- Ca₂PdIn [P4/mmm, #123], Hg replacing In, 1 out of 8: r2SCAN+SOC (remark: doubtful: it includes the strain energy of another functional's geometry) substitutional energy -0.2 eV